First-principles data

crystal & system & functional & remark & result \\
\hline
low-density amorphous InGaZnO₄ (5.53 g/cm³) & Zn atom (bonded to 4 O; 3.63 Å from the defect) at interstitial H (charge +1; as a hydroxyl; nearest metals Ga at 2.4 Å, In at 2.7 Å, Ga at 2.8 Å, Zn at 2.9 Å and In at 3.5 Å) & HSE06 on r2SCAN geometries & such values missed their lab check; a learned potential made the glass & zinc-67 quadrupolar coupling C_Q -21.6 MHz \\
bare, unpassivated (001) surface of the C54 polymorph of TiSi₂ & surface Ti atom (bonded to 8 Si, and to O of the adsorbate; 0.1 Å above the adsorbate-free surface's top heavy atom) beside intact adsorbed O2, coverage 0.64 per nm² & PBEsol ΔSCF on r2SCAN+rVV10 geometries & its lab check passed, but had no case like this; the thin slab distorts; the surface is metastable, as it has a lower form; its calibration, in a metal, may not carry over; at best metastable, as a reacted form is lower & Fermi-referenced Ti 2p3/2 XPS binding energy calibrated to a single measured peak 454.13 eV \\
initially bare NiAl(110), after adsorbing 1.1 N per nm² & reaction NH3(g) → N(surface) + 3/2 H2(g), 0.92 nm² cell & rev-vdW-DF2//r2SCAN+rVV10 & r2SCAN+rVV10 missed its lab check & ΔE_r averaged over coverage from 0 to this value 0.47 eV \\
β-silicon nitride & platinum interstitial (Ptᵢ), charge -1, spin 1/2, about C3h symmetry, nucleus: Si with 4 N at 1.76 to 1.78 Å, 2.58 Å from the atom with the most spin, mean of 3 alike & hybrid DFT (HSE06) & this charge is never the stable one; the isotropic part lacks core polarization & smallest-magnitude principal value of the ²⁹Si hyperfine tensor 0.82 MHz; middle principal silicon-29 HFC value by magnitude 9.09 MHz; ²⁹Si principal hyperfine coupling constant of largest magnitude 9.21 MHz \\